Calculated properties

Crystal; System; Theory; Remark; Result
N-for-O substitution in the near-interface region of SiO₂ on polar-oriented 4H-SiC; 0.9 Å into the amorphous SiO2 from interface 1, the Si face, (0001), of 4H-SiC against SiO2, at a site bonded to 2 Si; HISS; "one site in one model; its rebonding leaves an atom further out short of a bond; the same calculation in HSE06 missed its lab check"; trap energy E_T − E_V for the +1/0 transition, with E_V of 4H-SiC 0.15 eV
C dangling bond with three Si neighbors and an added Cl atom near the 4H-SiC(0001)/Al₂O₃ interface; 1.0 Å into the 4H-SiC from interface 2, the C face, (000-1), of 4H-SiC against Al2O3; TASK; "one site in one model; a metastable level in HSE06; a lower structure may be missing; includes a wider rearrangement of the stack; the carrier is trapped on other atoms nearby; the same calculation in HSE06 missed its lab check"; trap energy E_T − E_V for the 0/-1 transition, with E_V of 4H-SiC 0.65 eV